First-principles data

monoclinic ordered TiGe0.5Si0.5 (P21/m, No. 11), Si 2p3/2 photoelectron line
functional: DFT-HSE06
electron binding energy with the Fermi level taken as zero: 98.99 eV

cubic Al2Nb3C (P4132, No. 213), Al 2p photoelectron line, reference: aluminium, in space group 225
functional: DFT-r2SCAN
electron binding energy with the Fermi level taken as zero: 72.15 eV
binding energy shift ΔEB: -0.55 eV
initial-state CLS: -0.88 eV
final-state relaxation component of ΔBE: 0.33 eV

cubic Ga16Ir7Ti6 (Fm-3m, No. 225), Ti 2p photoelectron line, reference: titanium, in space group 194
functional: DFT-r2SCAN
electron binding energy with the Fermi level taken as zero: 453.99 eV
binding energy shift ΔEB: 0.19 eV
initial-state CLS: 0.30 eV
final-state relaxation component of ΔBE: -0.11 eV

ScPd2In4 (P4/mmm), Pd 3d core level, reference: palladium, in space group 225
functional: DFT-r2SCAN
electron binding energy with the Fermi level taken as zero: 336.52 eV
binding energy shift ΔEB: 1.44 eV
initial-state CLS: 0.76 eV
final-state relaxation component of ΔBE: 0.68 eV

L12 Pt3Ti, Pt 4f photoelectron line, reference: platinum, in space group 225
functional: DFT-r2SCAN
electron binding energy with the Fermi level taken as zero: 72.05 eV
binding energy shift ΔEB: 0.98 eV
initial-state CLS: 0.57 eV
final-state relaxation component of ΔBE: 0.41 eV

Fe3Co4 (R-3m), Fe 2p core level, reference: LaFePO, in space group 129
functional: DFT-r2SCAN
electron binding energy with the Fermi level taken as zero: 707.86 eV
binding energy shift ΔEB: 1.06 eV
initial-state CLS: 0.78 eV
final-state relaxation component of ΔBE: 0.28 eV

cubic Si7C (P-43m, No. 215), C 1s photoelectron line, reference: graphite, in space group 194
functional: DFT-r2SCAN
electron binding energy with the Fermi level taken as zero: 283.78 eV
binding energy shift ΔEB: -0.62 eV
initial-state CLS: 0.48 eV
final-state relaxation component of ΔBE: -1.10 eV

cubic Ti4C3N (Pm-3m, No. 221), C 1s photoelectron line
functional: DFT-HSE06
electron binding energy with the Fermi level taken as zero: 281.57 eV

tetragonal tungsten bronze Ta5Ba3O15, O 1s photoelectron line, reference: IrO2, in space group 136
functional: DFT-r2SCAN
electron binding energy with the Fermi level taken as zero: 531.00 eV
binding energy shift ΔEB: 1.00 eV
initial-state CLS: 0.07 eV
final-state relaxation component of ΔBE: 0.93 eV

cubic TlCe3 (Pm-3m, No. 221), Tl 4f photoelectron line, reference: thallium, in space group 194
functional: DFT-r2SCAN
electron binding energy with the Fermi level taken as zero: 117.02 eV
binding energy shift ΔEB: -0.78 eV
initial-state CLS: -0.57 eV
final-state relaxation component of ΔBE: -0.22 eV

tetragonal Ni4W (I4/m, No. 87), Ni 2p photoelectron line, reference: NiAl, in space group 221
functional: DFT-r2SCAN
electron binding energy with the Fermi level taken as zero: 852.39 eV
binding energy shift ΔEB: -0.41 eV
initial-state CLS: -0.09 eV
final-state relaxation component of ΔBE: -0.31 eV

hexagonal Al5W (P6322, No. 182), Al 2p3/2 photoelectron line
functional: DFT-HSE06
electron binding energy with the Fermi level taken as zero: 72.84 eV

tetragonal Ta2La3N6 (I4/mmm, No. 139), La 3d5/2 photoelectron line
functional: DFT-HSE06
electron binding energy with the Fermi level taken as zero: 826.72 eV

orthorhombic V4Zr9S (Cmcm, No. 63), V 2p photoelectron line, reference: vanadium, in space group 229
functional: DFT-r2SCAN
electron binding energy with the Fermi level taken as zero: 511.87 eV
binding energy shift ΔEB: -0.23 eV
initial-state CLS: -0.03 eV
final-state relaxation component of ΔBE: -0.20 eV

Na6LiCd (C2/m), Na 1s core level, reference: sodium, in space group 229
functional: DFT-r2SCAN
electron binding energy with the Fermi level taken as zero: 1071.52 eV
binding energy shift ΔEB: -0.28 eV
initial-state CLS: -0.23 eV
final-state relaxation component of ΔBE: -0.05 eV

Ru3Sn7 (Im-3m), Ru 3d5/2 core level
functional: DFT-HSE06
electron binding energy with the Fermi level taken as zero: 277.28 eV

HfCuSiAs (P4/nmm), Si 2p core level, reference: silicon, in space group 227
functional: DFT-r2SCAN
electron binding energy with the Fermi level taken as zero: 98.84 eV
binding energy shift ΔEB: 0.05 eV
initial-state CLS: 0.41 eV
final-state relaxation component of ΔBE: -0.37 eV

orthorhombic ordered TiGe0.25Si1.75 (I212121, No. 24), Ge 3d photoelectron line, reference: germanium, in space group 227
functional: DFT-r2SCAN
electron binding energy with the Fermi level taken as zero: 28.59 eV
binding energy shift ΔEB: -0.77 eV
initial-state CLS: -0.46 eV
final-state relaxation component of ΔBE: -0.31 eV

monoclinic Cu2Sc6O (P21/c, No. 14), Sc 2p photoelectron line, reference: scandium, in space group 194
functional: DFT-r2SCAN
electron binding energy with the Fermi level taken as zero: 398.68 eV
binding energy shift ΔEB: 0.38 eV
initial-state CLS: 0.22 eV
final-state relaxation component of ΔBE: 0.17 eV

hexagonal Hf4AlN3 (P63/mmc, No. 194), N 1s photoelectron line, reference: TiN, in space group 225
functional: DFT-r2SCAN
electron binding energy with the Fermi level taken as zero: 398.06 eV
binding energy shift ΔEB: 0.89 eV
initial-state CLS: 0.71 eV
final-state relaxation component of ΔBE: 0.18 eV

monoclinic Ir2YLa3 (C2/m, No. 12), Y 3d photoelectron line, reference: yttrium, in space group 194
functional: DFT-r2SCAN
electron binding energy with the Fermi level taken as zero: 156.03 eV
binding energy shift ΔEB: 0.23 eV
initial-state CLS: -0.03 eV
final-state relaxation component of ΔBE: 0.26 eV

hexagonal Ru7W (P-6m2, No. 187), Ru 3d photoelectron line, reference: ruthenium, in space group 194
functional: DFT-r2SCAN
electron binding energy with the Fermi level taken as zero: 279.80 eV
binding energy shift ΔEB: -0.20 eV
initial-state CLS: -0.25 eV
final-state relaxation component of ΔBE: 0.05 eV

Heusler MnCo2Si, Si 2p photoelectron line, reference: silicon, in space group 227
functional: DFT-r2SCAN
electron binding energy with the Fermi level taken as zero: 99.39 eV
binding energy shift ΔEB: 0.60 eV
initial-state CLS: 0.69 eV
final-state relaxation component of ΔBE: -0.09 eV

tetragonal ordered Hf0.5Ti0.5N (P4/mmm, No. 123), N 1s photoelectron line, reference: TiN, in space group 225
functional: DFT-r2SCAN
electron binding energy with the Fermi level taken as zero: 397.40 eV
binding energy shift ΔEB: 0.23 eV
initial-state CLS: 0.16 eV
final-state relaxation component of ΔBE: 0.07 eV

L10 iron platinum, Fe 2p photoelectron line, reference: LaFePO, in space group 129
functional: DFT-r2SCAN
electron binding energy with the Fermi level taken as zero: 707.40 eV
binding energy shift ΔEB: 0.60 eV
initial-state CLS: 0.74 eV
final-state relaxation component of ΔBE: -0.15 eV

cubic W3Ti (Fm-3m, No. 225), Ti 2p photoelectron line, reference: titanium, in space group 194
functional: DFT-r2SCAN
electron binding energy with the Fermi level taken as zero: 453.12 eV
binding energy shift ΔEB: -0.68 eV
initial-state CLS: -0.92 eV
final-state relaxation component of ΔBE: 0.25 eV

TaB (Cmcm), B 1s core level, reference: ZrB2, in space group 191
functional: DFT-r2SCAN
electron binding energy with the Fermi level taken as zero: 188.10 eV
binding energy shift ΔEB: 0.20 eV
initial-state CLS: 0.32 eV
final-state relaxation component of ΔBE: -0.11 eV

MnP-type palladium monosilicide, Si 2p3/2 photoelectron line
functional: DFT-HSE06
electron binding energy with the Fermi level taken as zero: 100.00 eV

tetragonal ditantalum silicide (I4/mcm, No. 140), Ta 4f photoelectron line, reference: tantalum, in space group 229
functional: DFT-r2SCAN
electron binding energy with the Fermi level taken as zero: 22.54 eV
binding energy shift ΔEB: 0.94 eV
initial-state CLS: 0.87 eV
final-state relaxation component of ΔBE: 0.08 eV

tetragonal Cu2ScSi2 (I4/mmm, No. 139), Sc 2p3/2 photoelectron line
functional: DFT-HSE06
electron binding energy with the Fermi level taken as zero: 398.71 eV

orthorhombic RuMoP, Mo 3d photoelectron line, reference: molybdenum, in space group 229
functional: DFT-r2SCAN
electron binding energy with the Fermi level taken as zero: 227.63 eV
binding energy shift ΔEB: -0.27 eV
initial-state CLS: 0.08 eV
final-state relaxation component of ΔBE: -0.34 eV

W2B (I4/mcm), B 1s core level
functional: DFT-HSE06
electron binding energy with the Fermi level taken as zero: 188.47 eV